Simulation summary

MgZnYSi2 (space group No. 47) was studied in LDA, where its atomic volume equals 17.8 Å³ per atom. TiZrCN (space group R3m) was studied in OFR2, where its atomic volume equals 11.1 Å³ per atom. Cd4Zn2Se5Te (space group No. 156) (at 0.5 GPa) was studied in PBEsol, where its atomic volume equals 26.9 Å³ per atom. Within PBEsol, Mn2InC2 (space group Cmmm) (remark: not the ground state) is found to have an atomic volume of 11.1 Å³ per atom.